Calculated properties

When Au on Cu's site in amorphous Cu50Ta50 (mean over sites) is calculated with r2SCAN (remark: this method missed its lab check; a learned potential made the glass; only 2 sites gave a value; sites were chosen for an easy hop of the host's atom), the vacancy-assisted diffusion activation energy measured from the Cu self-diffusion value (difference of migration barriers, less the binding to the vacancy) is -0.28 eV. When an O atom (bonded to 1 In, 1 Ga and 1 Zn; 3.23 Å from the defect) at interstitial H (charge +1; as a hydroxyl; nearest metals Ga at 2.3 Å, Ga at 2.3 Å, Zn at 2.5 Å, In at 2.9 Å and In at 3.0 Å) in low-density a-InGaZnO4 (ρ = 5.53 g/cm³) is calculated with LAK on r²SCAN geometries (remark: such values missed their lab check; a learned potential made the glass; includes a lasting rearrangement of the glass), the C_Q(¹⁷O) is 4.66 MHz. When the gas-phase dissociative ionization e⁻ + P(O)H2 → PH2 + O⁺ + 2 e⁻ is calculated with r²SCAN-D4//ωB97X-D3(BJ) (remark: not checked against measurements), the thermodynamic threshold (T = 0 K) is 18.45 eV. When the gas-phase dissociative ionization e⁻ + GeF3Cl → GeF2Cl + F⁺ + 2 e⁻ is calculated with r²SCAN-D4//ωB97X-D3(BJ) (remark: not checked against measurements), the thermodynamic threshold (T = 0 K) is 22.64 eV. We ran LAK + Landauer transport on Ti in bcc Mo (at the Σ13 (510)[001] STGB) (solute in place of Mo, solute density per area 3.95 nm⁻²) (remark: the same calculation in r2SCAN missed its lab check on pure metals' clean boundaries; may not be converged) and found that its segregation-induced change in GB specific resistance is 0.111 fΩ m², its AR is 0.736 fΩ m², its mean reflection coefficient for electrons is 46.8 % and its G/A (Landauer) is 0.6357 ×10¹⁵ S/m². We ran PBEsol + Boltzmann transport with a constant mean free path on OsHfSi (space group P-62m) (relaxed using the r2SCAN functional) (remark: the same calculation in r2SCAN missed its lab check; a component's sign depends on the scattering that is assumed; so anisotropic that a polycrystal's value can lie far from the mean) and found that its ordinary Hall effect (OHE) coefficient in a weak a-axis magnetic field at 295 K (negative for electrons) is -2.35 ×10⁻¹⁰ m³/C, its weak-field ordinary Hall constant at 295 K for a c-axis field (positive if hole-like) is -11.4 ×10⁻¹⁰ m³/C and its orientation-averaged normal Hall coefficient at 295 K (low field, negative for n-type conduction) is -5.36 ×10⁻¹⁰ m³/C. When the reaction OH* + EtOH → OEt* + H2O (EtOH = ethanol) on amorphous SiO2 with 4.1 OH per nm² (1.45 nm² cell) is calculated with optB88-vdW//r²SCAN+rVV10 (remark: r2SCAN+rVV10 missed its lab check on barriers; a higher saddle may lie on the way; one patch of a glass that a learned potential made; the saddle covers only part of the step; the slab has a lower form), the reaction barrier from the adsorbed state is 1.42 eV and the transition-state energy referenced to the reactants at infinite separation is 0.32 eV. We ran transition-state theory on optB88-vdW//r²SCAN+rVV10 on the reaction N-H* + SiH3(nBu) → N-SiH2(nBu)* + H2 (SiH3(nBu) = butylsilane) on a-Si3N4 surface bearing 4.3 NH2 groups and 4.3 NH groups per nm² (cell footprint 1.16 nm², gas pressure set to 10 Pa) (remark: r2SCAN+rVV10 missed its lab check on sticking probabilities; its edge-sharing tetrahedra may be unusually reactive; one patch of a glass that a learned potential made; the slab has a lower form) and found that its log₁₀ of the net reaction rate per surface site (s⁻¹) at 150 °C, side reactions ignored is -10.4, its log₁₀ of the net reaction rate per surface site (s⁻¹) at 250 °C, side reactions ignored is -8.7, its log₁₀ of the net reaction rate per surface site (s⁻¹) at 350 °C, side reactions ignored is -7.6 and its log₁₀ of the net reaction rate per surface site (s⁻¹) at 450 °C, side reactions ignored is -6.7. When substrate-free 1L h-BN with one adsorbed Co atom is calculated with HSE06 (remark: such sites, shapes and spins missed their lab check), the total spin magnetization for charge state -1 is 2 Bohr magnetons, the d_min(Co–B) in charge state -1 is 2.19 Å and the Bader charge of the Co atom in charge state -1 is -0.43 e. We ran r²SCAN with semicore states on an O atom (bonded to 2 Ga and 1 Zn at 1.84 to 1.97 Å) in a-In–Ga–Zn–O with cation ratio In:Ga:Zn = 2:2:1 (melt-quench model no. 2, without defects) (remark: such values missed their lab check; a learned potential made the glass) and found that its C_Q(¹⁷O) is 5.50 MHz. We ran RPBE-D3//r²SCAN+rVV10 on EtSH adsorbed on fluorinated α-Al2O3(0001), with 15.3 bridging F per nm² (coverage 0.73 per nm², intact) (remark: not checked against measurements) and found that its E_slab+ads − E_slab − E_ads,free is -0.30 eV. We ran harmonic transition-state theory on r²SCAN+rVV10//rev-vdW-DF2 on hydrogen abstraction from CH3OH* by hfac* yielding CH3O* and Hhfac* on the (111) face of iridium (Hhfac: hexafluoroacetylacetone (enol), hfac: hexafluoroacetylacetonate) (remark: the same calculation in rev-vdW-DF2 missed its lab check on barriers) and found that its log10 of the reverse reaction rate per site in s⁻¹ at unit coverages and 300 °C is 13.1.